{"formula": "Nd2RhGe6", "sg": "Amm2", "xc": "r²SCAN", "remark": "4f levels left out", "computed band-gap energy [eV]": 0.00}
{"formula": "Mg-doped Ga2O3 (10^19.2 cm⁻³) grown at 1300 °C with an anion share of 1", "xc": "VASP (PBEsol with hybrid band edges)", "acceptor level above the valence band maximum [eV]": 1.14}
{"formula": "HP3-silicon disulfide", "xc": "r²SCAN", "calculated density [g/cc]": 2.28, "E_compound − E_competing phases [meV/atom]": 22, "cohesive energy [eV atom⁻¹]": 4.26, "expt.": "SiS2 (Ibam): cohesive energy 4.21 eV per atom (heats of formation); SiS2 (orthorhombic, Ibam): density 2.04 g/cm³"}
{"formula": "MnTh2N3", "sg": "Immm, no. 71", "xc": "r²SCAN", "net spin moment [μB/atom]": 0.00}